Simulation summary

formula & space group & system & functional & remark & result \\
\hline
InSb & F-43m & (111) CTB, twinned by rotation, not reflection, normal strain −3%, stress held constant and its work counted, boundary recurring every 36 Å & HSE06 on r2SCAN geometries & not checked against measurements; a shift away from the gap comes only from the repetition & theoretical bandgap narrowing -0.008 eV; VBM shift relative to the perfect crystal -0.002 eV; CBM shift relative to the perfect crystal 0.006 eV \\
ZnSe & F-43m & ISF lying in the (111) plane, ε∥ = −2% (biaxial, in-plane, tension positive), repeat distance 46 Å & HSE06 on r2SCAN geometries & not checked against measurements; a shift away from the gap comes only from the repetition & theoretical bandgap narrowing -0.001 eV; VBM shift relative to the perfect crystal 0.006 eV; CBM shift relative to the perfect crystal 0.007 eV \\
Si & Fd-3m & ISF lying in the (111) plane, periodic images 44 Å apart & r²SCAN & not checked against measurements; a shift away from the gap comes only from the repetition & theoretical bandgap narrowing 0.038 eV; VBM shift relative to the perfect crystal 0.066 eV; CBM shift relative to the perfect crystal 0.028 eV \\
ZnO & P63mc & four-layer ABC-stacked (cubic) inclusion on (0001), interface pair recurring every 52 Å & TASK on r2SCAN geometries & not checked against measurements & theoretical bandgap narrowing 0.184 eV; VBM shift relative to the perfect crystal 0.096 eV; CBM shift relative to the perfect crystal -0.087 eV \\
CdTe & F-43m & (111) CTB, twinned by rotation, not reflection, normal strain −3%, stress held constant and its work counted, boundary recurring every 36 Å & TASK on r2SCAN geometries & not checked against measurements; a shift away from the gap comes only from the repetition & theoretical bandgap narrowing -0.013 eV; VBM shift relative to the perfect crystal -0.005 eV; CBM shift relative to the perfect crystal 0.008 eV \\
BN & F-43m & (111) CTB, twinned by rotation, not reflection, normal strain −3%, stress held constant and its work counted, boundary recurring every 34 Å & HSE06 on r2SCAN geometries & not checked against measurements; a shift away from the gap comes only from the repetition & theoretical bandgap narrowing -0.068 eV; VBM shift relative to the perfect crystal -0.008 eV; CBM shift relative to the perfect crystal 0.060 eV \\
BAs & F-43m & coherent twin boundary on (111), a rotation twin, under 2% compressive biaxial strain in the plane, repeated every 36 Å & HSE06 on r2SCAN geometries & not checked against measurements; a shift away from the gap comes only from the repetition & theoretical bandgap narrowing -0.044 eV; VBM shift relative to the perfect crystal 0.021 eV; CBM shift relative to the perfect crystal 0.064 eV \\
BP & F-43m & inclusion of four hexagonally stacked layers on (111), both faces together, repeated every 50 Å & TASK on r2SCAN geometries & not checked against measurements; a shift away from the gap comes only from the repetition & theoretical bandgap narrowing 0.104 eV; VBM shift relative to the perfect crystal 0.148 eV; CBM shift relative to the perfect crystal 0.044 eV \\
GaP & F-43m & shifted (110) APB, sheared in-plane away from the ideal structure, repeat length 29 Å & TASK on r2SCAN geometries & not checked against measurements & theoretical bandgap narrowing 0.404 eV; VBM shift relative to the perfect crystal 0.182 eV; CBM shift relative to the perfect crystal -0.222 eV \\
InP & F-43m & ISF lying in the (111) plane, periodic images 48 Å apart & TASK on r2SCAN geometries & not checked against measurements; a shift away from the gap comes only from the repetition & theoretical bandgap narrowing -0.006 eV; VBM shift relative to the perfect crystal 0.008 eV; CBM shift relative to the perfect crystal 0.014 eV \\
InAs & F-43m & (111) CTB, twinned by rotation, not reflection, normal strain −3%, stress held constant and its work counted, boundary recurring every 34 Å & HSE06 on r2SCAN geometries & not checked against measurements; a shift away from the gap comes only from the repetition & theoretical bandgap narrowing -0.012 eV; VBM shift relative to the perfect crystal -0.003 eV; CBM shift relative to the perfect crystal 0.009 eV \\
AlAs & F-43m & (111) CTB, rotation twin, +2% biaxial in-plane strain (tension positive), recurring with a period of 36 Å & TASK on r2SCAN geometries & not checked against measurements; a shift away from the gap comes only from the repetition & theoretical bandgap narrowing -0.047 eV; VBM shift relative to the perfect crystal -0.001 eV; CBM shift relative to the perfect crystal 0.047 eV \\
SiC & P63mc & IDB*-type inversion domain boundary on the (11-20) plane, periodic images 29 Å apart & TASK on r2SCAN geometries & not checked against measurements; a shift away from the gap comes only from the repetition & theoretical bandgap narrowing -0.022 eV; VBM shift relative to the perfect crystal 0.019 eV; CBM shift relative to the perfect crystal 0.040 eV \\
AlN & P63mc & four-layer ABC-stacked (cubic) inclusion on (0001), interface pair recurring every 55 Å & r²SCAN & not checked against measurements & theoretical bandgap narrowing 1.033 eV; VBM shift relative to the perfect crystal 0.189 eV; CBM shift relative to the perfect crystal -0.844 eV \\
GaSb & F-43m & (110) antiphase boundary, εzz = −3% (z ∥ plane normal), enthalpy at the corresponding fixed σzz, repeat distance 30 Å & TASK on r2SCAN geometries & not checked against measurements & theoretical bandgap narrowing 0.169 eV; VBM shift relative to the perfect crystal 0.151 eV; CBM shift relative to the perfect crystal -0.018 eV \\
Ge & Fd-3m & ISF lying in the (111) plane, ε⊥ = +3% (tension positive), energies as enthalpies at the resulting constant normal stress, period 47 Å & TASK on r2SCAN geometries & not checked against measurements; a shift away from the gap comes only from the repetition & theoretical bandgap narrowing 0.021 eV; VBM shift relative to the perfect crystal 0.027 eV; CBM shift relative to the perfect crystal 0.006 eV \\
CdS & P63mc & I2 stacking fault on (0001), εzz = −3% (z ∥ plane normal), enthalpy at the corresponding fixed σzz, repeat distance 53 Å & TASK on r2SCAN geometries & not checked against measurements & theoretical bandgap narrowing 0.048 eV; VBM shift relative to the perfect crystal 0.013 eV; CBM shift relative to the perfect crystal -0.035 eV \\
ZnTe & F-43m & coherent twin boundary on (111), a rotation twin, under 2% tensile biaxial strain in the plane, repeated every 35 Å & TASK on r2SCAN geometries & not checked against measurements; a shift away from the gap comes only from the repetition & theoretical bandgap narrowing -0.013 eV; VBM shift relative to the perfect crystal -0.005 eV; CBM shift relative to the perfect crystal 0.007 eV \\
GaN & P63mc & I1 stacking fault on (0001), repeated every 49 Å & HSE06 on r2SCAN geometries & may be wrong, to judge by measurements & theoretical bandgap narrowing 0.028 eV; VBM shift relative to the perfect crystal 0.013 eV; CBM shift relative to the perfect crystal -0.016 eV \\
ZnS & F-43m & (110) antiphase boundary, after a lateral shift from the ideal structure, 2% in-plane biaxial compressive strain, fault spacing 31 Å & HSE06 on r2SCAN geometries & not checked against measurements & theoretical bandgap narrowing 1.920 eV; VBM shift relative to the perfect crystal 1.300 eV; CBM shift relative to the perfect crystal -0.620 eV; theoretical Eg without the fault 3.386 eV \\
MgO & Fm-3m & (111) coherent twin boundary with a cation twin plane, periodic images 30 Å apart & r²SCAN & not checked against measurements & theoretical bandgap narrowing 0.505 eV; VBM shift relative to the perfect crystal 0.014 eV; CBM shift relative to the perfect crystal -0.492 eV \\
AlSb & F-43m & shifted (110) APB, sheared in-plane away from the ideal structure, repeat length 31 Å & TASK on r2SCAN geometries & not checked against measurements & theoretical bandgap narrowing 0.287 eV; VBM shift relative to the perfect crystal 0.209 eV; CBM shift relative to the perfect crystal -0.077 eV \\
CdSe & P63mc & extrinsic-type stacking fault on the (0001) plane, periodic images 53 Å apart & r²SCAN & not checked against measurements & theoretical bandgap narrowing 0.024 eV; VBM shift relative to the perfect crystal 0.006 eV; CBM shift relative to the perfect crystal -0.018 eV \\
BeO & P63mc & IDB*-type inversion domain boundary on the (10-10) plane, biaxially stretched by 2% in the plane, recurring with a period of 30 Å & TASK on r2SCAN geometries & not checked against measurements; a shift away from the gap comes only from the repetition & theoretical bandgap narrowing -0.011 eV; VBM shift relative to the perfect crystal -0.007 eV; CBM shift relative to the perfect crystal 0.004 eV \\